First-principles data

crystal & symmetry & case & functional & remark & result \\
\hline
Li4Br3Cl & Pm-3m & - & PBE & - & hole mass (harmonic mean over directions) 1.170 m_e; shear modulus (Hill average) 17.00 GPa; Young's modulus (Hill average) 42.37 GPa; energy of mixing from LiCl and LiBr in the Fm-3m structure 10.35 meV/atom; Poisson's ratio (Hill average) 0.246; longitudinal speed of sound in a polycrystal 4.008 km/s \\
InGaSTe & - & two-dimensional crystal & PBEsol & doubtful & ionization energy 5.25 eV \\
CoAg & #166 & (11-20) surface, 6.8 Å slab & PBE & - & work function 4.27 eV \\
Ti4V3MoN4 & Pmm2 & - & PBEsol & - & density of states within about 0.4 eV of the Fermi level 0.683 states/eV per atom \\
TiBiSc2O6 & R3 & - & WC & doubtful: it includes the strain energy of another functional's geometry & formation energy -2.80 eV/atom \\
TiPdSi2 & Pmc21 & - & PET-OMAD-S (machine-learned potential) & - & shear modulus (Hill average) 45.94 GPa; Young's modulus (Hill average) 124.7 GPa; Poisson's ratio (Hill average) 0.357; longitudinal speed of sound in a polycrystal 5.855 km/s; transverse speed of sound in a polycrystal 2.758 km/s; elastic Debye temperature 379.2 K \\
InGaSSe & - & sheet & HSE06 & - & theoretical widest gap near the Fermi level 2.308 eV; theoretical gap between filled and empty levels 2.308 eV \\
ordered BeSe$_{0.75}$S$_{0.25}$ & #215 & - & PBE & - & density 3.813 g/cm³; mean distance to the nearest neighbour 2.178 Å; lattice constant a 5.102 Å; mean distance from Se to its 4 nearest neighbours 2.231 Å; mean distance from S to its 4 nearest neighbours 2.147 Å \\
Ga$_2$AlInAs$_3$Sb & #25 & - & PET-OMAD-S (machine-learned potential) & - & formation energy -0.24 eV/atom \\
YScNb2O8 & P2 & neutral Nb vacancy (4-fold site), 24-atom cell & PBEsol & - & mean outward shift of the defect site's first shell of neighbours 0.427 Å; largest shift of a host atom 0.587 Å \\
Co$_4$Cu & #71 & (001) surface, 18.2 Å slab & r2SCAN & - & density of states within about 0.2 eV of the Fermi level 0.761 states/eV per atom; spin polarisation near the Fermi level -63.44 %; largest spin moment on one atom 1.946 μB \\
TaCo$_2$Al & #123 & (110) surface, 9.8 Å slab & r2SCAN & - & work function 4.63 eV \\